DFT results

(111) face of silicon whose topmost atoms each carry a single hydrogen atom, Br atom (bonded to Si of the surface; one of 2 alike) of reacted Br2 (split into 2 × Br (on Si)), surface coverage 0.87 nm⁻²; HSE06 ΔSCF on r2SCAN+rVV10 geometries (remark: its lab check passed, but had no case like this; other products may be lower); Br 3d5/2 core-level binding energy (CLBE, from the surface's pre-adsorption vacuum level, aligned to one measured peak): 73.93 eV
InSb (space group F-43m, No. 216), cleavage along the (111) plane, interlayer spacing 2.84 Å at the cut, In termination on one face and Sb on the other; r2SCAN; traction at a rigid opening displacement of 1.05 Å: 8.52 GPa; traction at a rigid opening displacement of 1.4 Å: 6.60 GPa; traction at a rigid opening displacement of 1.9 Å: 3.80 GPa; traction at a rigid opening displacement of 2.6 Å: 1.24 GPa; traction at a rigid opening displacement of 3.6 Å: 0.21 GPa
Co (space group P63/mmc, No. 194), step along the [1-210] direction, of the type produced by an offcut toward (10-10), on the (10-11)-oriented surface, vicinal surface: (40-43), unreconstructed, step height: one layer, terrace width: 17.0 Å, terrace termination: short d12, edge termination: lowest PBEsol energy, min. CN: 8 (Co), reported site: Co with CN 10, r_cut = 2.92 Å; PBEsol; outward relaxation perpendicular to the vicinal surface relative to the bulk-terminated position: 0.03 Å; mean signed deviation of bond lengths from their bulk values: 0.0 %; mean energy of the filled d states (EF set to zero): -2.10 eV; local magnetic moment: 1.66 Bohr magnetons
Ni(CH3N(CH3)CH2CHN(CH3)CH3)* → Ni* + CH3N(CH3)CH2CHN(CH3)CH3* on the Al-terminated NiAl(100) surface; RPBE//rev-vdW-DF2; ETS − EIS, with the adsorbed reactant as initial state: 1.16 eV
amorphous mixed oxide of indium, gallium and zinc in the atomic proportions 1:4:1, O atom (neighbours Ga at 1.89 Å (which has 4 O), Ga at 1.93 Å (4 O), Ga at 1.93 Å (4 O)), defect-free, melt-quenched sample 1, broadened by 1 eV, energy scale aligned to the experimental peak of ZnO; r2SCAN with a full core hole (remark: such values missed their lab check; a learned potential made the glass); oxygen K-edge XAS onset (0.25 Mb cross-section threshold): 533.01 eV; E_centroid (O K-edge XAS, 528–548 eV): 538.31 eV; O K-edge XAS peak position (only peak): 534.9 eV
CH2CH2I on the Ru(0001) surface at a trimethylenemethane precoverage of 2.9 nm⁻², 1.02 nm² cell, tmm: trimethylenemethane; r2SCAN+rVV10//rev-vdW-DF2 (remark: the same calculation in rev-vdW-DF2 missed its lab check on clean surfaces; an adsorbed state may be short-lived); formation energy (gas-phase references: CH4, HI, H2): 1.88 eV
zinc blende GaN with Be on 25% of the cation sites and Sn on 25% of the cation sites, stress-free, one quasi-random Ga24Be12Sn12N48 cell; HSE06 on r2SCAN+rVV10 geometries (remark: not checked against measurements); ΔE_VBM with respect to the wurtzite phase (aligned at anion sites): -0.12 eV; ΔEc relative to wurtzite (anion-aligned): -0.12 eV
amorphous InGaZnO4 of low density (4.75 g/cm³), In atom (neighbours O at 2.06, 2.06, 2.10, 2.16 and 2.35 Å; nearest metal Ga at 3.17 Å; 6.18 Å from the defect) at an O vacancy (charge +1; the missing O was bonded to 1 In, 1 Ga and 2 Zn; nearest metals Ga at 2.0 Å, In at 2.1 Å, Zn at 2.7 Å, Zn at 2.8 Å and In at 3.3 Å); r2SCAN (remark: a learned potential made the glass; this form is never the stable one in HSE06); local s spin magnetization inside the PAW sphere: 0.003 electrons; p-projected spin density integrated over the atomic PAW sphere: 0.002 electrons; d-orbital spin population in the atom's PAW sphere: 0.001 electrons
perovskite (BaTiO3)_8 cell with 1 H inserted interstitially and Al occupying 1 of the Ti positions, stress-free P1 cell, most stable ordering found, pseudocubic frame with a ≤ b ≤ c, single-domain state at 0 K, strain held fixed; r2SCAN+rVV10 with PBEsol's Born charges and ε∞ (remark: this method missed its lab check; the cell is polar, so this may be a frozen ferroelectric's response); εr along a between E = −1 and +1 MV/cm: 135; induced polarization P_ind (1 MV/cm, E ∥ a, stiffer sense): 11.38 μC cm⁻²; energy storage density at 1 MV/cm along the a axis, in the stiffer sense: 4.91 J/cm³; induced polarization P_ind (1 MV/cm, E ∥ a, softer sense): 12.31 μC cm⁻²; a-axis stored energy density U at 1 MV/cm for the softer polarity: 4.14 J/cm³
amorphous gallium zinc oxide with an atomic Ga:Zn ratio of 1:1, O atom (bonded to 2 Ga and 1 Zn; 3.16 Å from the defect) at interstitial H (charge -1; as a hydroxyl; nearest metals Zn at 2.4 Å, Zn at 2.5 Å, Ga at 2.6 Å, Zn at 2.7 Å and Ga at 2.9 Å); LAK on r2SCAN geometries (remark: such values missed their lab check; a learned potential made the glass; metals trap two of the electrons; the sign means little, as η is near 1); ¹⁷O quadrupole coupling C_Q (eQV_zz/h): -5.32 MHz
TeO2 glass, reaction Te-O + NH3 → Te-NH2 + H-O of one molecule with one Te-O bond, representative scissile bond of 1.99 Å, attacked Te center 4-fold coordinated by O, departing O 2-fold by Te with a bond angle of 126°; rev-vdW-DF2 on r2SCAN+rVV10 geometries (remark: the same calculation in r2SCAN+rVV10 missed its lab check on reaction energies; a learned potential made the glass; other bonds change too); ΔrE relative to the infinitely separated molecule and glass, negative if exoergic: 0.90 eV
α-cristobalite SiO2(101) with OSi(CH3)3 and OH surface densities of 2.4 and 2.4 nm⁻², respectively, band of the antisymmetric C-H stretch of CH3 bonded to Si (5 modes per cell) at the reacting site after the step O-H* + HfCl4 → O-HfCl3* + HCl, simulation cell of 1.6 nm²; rev-vdW-DF2 (remark: not checked against measurements; one of several forms of this termination; the product may have lower forms); IR intensity per cell from the dynamic dipole normal to the surface: 1.5 km/mol
additional gold atom in the amorphous HfO2 matrix, q = +2, EF = Eg/2 above the VBM, average of the lowest-energy sites of all cells; r2SCAN (remark: not checked against measurements; a learned potential made the glass; the glass settled further in some cells); heat of solution relative to bulk Au: 3.82 eV; E_sol (ref. free Au atom): 0.40 eV
α-Al2O3, ruthenium at an interstitial site (Ru_i), charge +3, spin 1/2, about C1 symmetry, nucleus: Ru with 6 O at 1.93 to 2.07 Å and 1 Al at 2.26 Å, part of the defect and with the most spin; DD-PBE0 on HSE06 geometries (remark: not checked against measurements); ¹⁰¹Ru nuclear quadrupole coupling constant e²qQ/h: -189 MHz
gas-phase conversion of TaCl5 to Ta(CH3CH2O)Cl4 via protonolysis by CH3CH2OH with release of HCl; PBE0-D3(BJ)//ωB97X-D3(BJ) (remark: the same calculation in ωB97M-V missed its lab check on transition metals' reaction enthalpies); enthalpy change of the reaction at 298 K: -33.4 kJ/mol
wurtzite AlN (space group P63mc, No. 186), aluminum-site tantalum (Ta_Al), M_tot = 2 μ_B at q = 0, M_tot = 3 μ_B at q = -1; DD-r2SCAN (remark: the carrier changes its orbital on the way; from an extrapolated curve; such barriers missed their lab check, and real ones can be far lower); Eb,n (classical, CC diagram, q = 0 before capture): 0.00 eV